Calculated properties

ordered InSb$_{0.5}$As$_{0.5}$ (space group P$\bar{4}$m2), substitutional Mg impurity at the In site | the study of a defect (r²SCAN+rVV10, against HSE06's band edges) | ΔE$_{f}$ of the defect at midgap under optimal growth conditions for its formation: 0.71 eV
AsMgPSn (space group I2$_{1}$2$_{1}$2$_{1}$), interstitial F atom | the study of a defect (r²SCAN+rVV10, against HSE06's band edges) | ΔE$_{f}$ of the defect at midgap under optimal growth conditions for its formation: 1.57 eV | ΔE$_{f}$ of the interstitial (E$_{F}$ at mid-gap, μ of the pure element): -3.63 eV
tetragonal BaO$_{3}$Ti, substitutional Zn impurity at the Ti site | the study of a defect (r²SCAN, against HSE06's band edges, with one trapped carrier's self-interaction removed) | ΔE$_{f}$ of the defect at midgap under optimal growth conditions for its formation: -0.15 eV | defect formation energy E$_{f}$ (most stable site, E$_{F}$ at mid-gap, growth conditions favoring the defect): -0.15 eV
CaO$_{4}$Y$_{2}$ (space group Fd$\bar{3}$m), O monovacancy | the study of a defect (r²SCAN, against HSE06's band edges) | ΔE$_{f}$ of the defect at midgap under optimal growth conditions for its formation: -0.70 eV
Cd2SnSiP4 (space group I-4), Ge on P's site | the study of a defect (r²SCAN, against HSE06's band edges) | ΔE$_{f}$ of the defect at midgap under optimal growth conditions for its formation: 1.02 eV | defect formation energy E$_{f}$ (most stable site, E$_{F}$ at mid-gap, growth conditions favoring the defect): 1.02 eV
BaCa$_{6}$O$_{17}$P$_{4}$ (space group R$\bar{3}$m), interstitial Li atom | the study of a defect (r²SCAN, against HSE06's band edges) | ΔE$_{f}$ of the defect at midgap under optimal growth conditions for its formation: 0.72 eV | ΔE$_{f}$ of the interstitial (E$_{F}$ at mid-gap, μ of the pure element): -0.44 eV
Bi7RhBr8 (space group P21/c), interstitial Fe | the study of a defect (r²SCAN+rVV10, against HSE06's band edges) | ΔE$_{f}$ of the defect at midgap under optimal growth conditions for its formation: 1.46 eV | ΔE$_{f}$ of the interstitial (E$_{F}$ at mid-gap, μ of the pure element): 1.46 eV
TeZn (space group P6$_{4}$22), substitutional Pb impurity at the Te site | the study of a defect (r²SCAN+rVV10, against HSE06's band edges) | ΔE$_{f}$ of the defect at midgap under optimal growth conditions for its formation: 2.08 eV